Computed values

Ac₃In (space group P6₃/mmc, no. 194), neutral Vac_Ac, 24 atoms per supercell | r²SCAN | mean outward relaxation of the nearest neighbours around the defect: -0.116 Å | maximum host-atom displacement Δr_max: 0.443 Å
W2S3Se (space group Pmn21), neutral W vacancy (next to 3 S and 3 Se), 24-atom cell | PBE+D3(BJ) | mean outward relaxation of the nearest neighbours around the defect: -0.016 Å | maximum host-atom displacement Δr_max: 0.455 Å
Fe₄CoPdNi₂ (space group Amm2, no. 38), neutral Fe_Pd, 32 atoms per supercell | PBEsol | mean outward relaxation of the nearest neighbours around the defect: -0.041 Å | maximum host-atom displacement Δr_max: 0.104 Å
Sc₂GaAlN₄ (space group R3m, no. 160), neutral Sc_Ga, 32 atoms per supercell | PBE | mean outward relaxation of the nearest neighbours around the defect: 0.043 Å | maximum host-atom displacement Δr_max: 0.060 Å
Y₃TlP₄ (space group Pm3̄m, no. 221), neutral Vac_P (next to 6 Y), 32 atoms per supercell | PBEsol | mean outward relaxation of the nearest neighbours around the defect: 0.081 Å | maximum host-atom displacement Δr_max: 0.081 Å
GeSb₂Se₄ (space group R3̄m, no. 166), neutral Vac_Ge, 28 atoms per supercell | PBEsol | mean outward relaxation of the nearest neighbours around the defect: -0.064 Å | maximum host-atom displacement Δr_max: 0.629 Å
In₂GaAl₂As₅ (space group Cm, no. 8), neutral Vac_As (next to 3 Ga and 1 In), 30 atoms per supercell | PBEsol | mean outward relaxation of the nearest neighbours around the defect: -0.236 Å | maximum host-atom displacement Δr_max: 1.071 Å
In2GaAs3 (space group Cm), neutral Ga-on-As antisite (next to 2 Ga and 2 In), under -1% of biaxial strain in the (001) plane, 30-atom cell | PBE | mean outward relaxation of the nearest neighbours around the defect: -0.010 Å | maximum host-atom displacement Δr_max: 0.072 Å
TiTaNb2C2 (space group P3m1), neutral Ti vacancy, 24-atom cell | PBEsol | mean outward relaxation of the nearest neighbours around the defect: 0.080 Å | maximum host-atom displacement Δr_max: 0.080 Å
Ti2S3Se (space group P3m1), neutral Se vacancy, 24-atom cell | PBE+D3(BJ) | mean outward relaxation of the nearest neighbours around the defect: 0.244 Å | maximum host-atom displacement Δr_max: 0.760 Å
HfTiSi2O8 (space group Cmmm), neutral O vacancy (next to 1 Hf, 1 O and 2 Si), 24-atom cell | PBE | mean outward relaxation of the nearest neighbours around the defect: 0.170 Å | maximum host-atom displacement Δr_max: 0.392 Å
tantala (Ta₂O₅) (space group Cmmm, no. 65), neutral Vac_O (site 2 of 3), 28 atoms per supercell | PBE | mean outward relaxation of the nearest neighbours around the defect: -0.018 Å | maximum host-atom displacement Δr_max: 0.125 Å
WCrSe₄ (space group P6̄m2, no. 187), neutral Vac_Cr, 24 atoms per supercell | rev-vdW-DF2 | mean outward relaxation of the nearest neighbours around the defect: 0.050 Å | maximum host-atom displacement Δr_max: 0.073 Å
Ga2AlAs2Sb (space group Imm2), neutral Sb vacancy, 30-atom cell | PBE | mean outward relaxation of the nearest neighbours around the defect: -0.455 Å | maximum host-atom displacement Δr_max: 0.599 Å
HfZrSi2O8 (space group I-4m2), neutral Si vacancy (site 1 of 2), 36-atom cell | PBE | mean outward relaxation of the nearest neighbours around the defect: 0.071 Å | maximum host-atom displacement Δr_max: 0.097 Å
PbSnO3 (space group Cmcm), neutral Pb-on-Sn antisite, 30-atom cell | r2SCAN+D3(BJ) | mean outward relaxation of the nearest neighbours around the defect: 0.090 Å | maximum host-atom displacement Δr_max: 0.098 Å
In₃Al₂As₂Sb₃ (space group Imm2, no. 44), neutral Sb_In (site 2 of 3), 30 atoms per supercell | PBE | mean outward relaxation of the nearest neighbours around the defect: 0.114 Å | maximum host-atom displacement Δr_max: 0.162 Å
Na14Mn2O9 (space group P-3), neutral Na vacancy (site 1 of 3), 25-atom cell | r²SCAN | mean outward relaxation of the nearest neighbours around the defect: 0.198 Å | maximum host-atom displacement Δr_max: 0.242 Å
double perovskite Ba₂NiMoO₆, neutral Vac_Ba, 30 atoms per supercell | PBE | mean outward relaxation of the nearest neighbours around the defect: 0.046 Å | maximum host-atom displacement Δr_max: 0.285 Å
Fe₄Co₃Pd (space group Im3̄m, no. 229), neutral Vac_Co, 32 atoms per supercell | LDA | mean outward relaxation of the nearest neighbours around the defect: -0.127 Å | maximum host-atom displacement Δr_max: 0.127 Å
HfTi₇Si₈ (space group Pm, no. 6), neutral Vac_Ti (site 1 of 7), 32 atoms per supercell | r²SCAN | mean outward relaxation of the nearest neighbours around the defect: -0.058 Å | maximum host-atom displacement Δr_max: 0.111 Å
W₃MoS₂Se₆ (space group Pm, no. 6), neutral Mo_W (site 2 of 3), 24 atoms per supercell | PBE+D3(BJ) | mean outward relaxation of the nearest neighbours around the defect: -0.003 Å | maximum host-atom displacement Δr_max: 0.006 Å
SnSi₃O₈ (space group Immm, no. 71), neutral Vac_O (site 2 of 3), 48 atoms per supercell | r²SCAN | mean outward relaxation of the nearest neighbours around the defect: 0.082 Å | maximum host-atom displacement Δr_max: 0.310 Å
epsilon-iron monosilicide (space group P2₁3, no. 198), neutral Vac_Fe, 32 atoms per supercell | PBEsol | mean outward relaxation of the nearest neighbours around the defect: -0.039 Å | maximum host-atom displacement Δr_max: 0.196 Å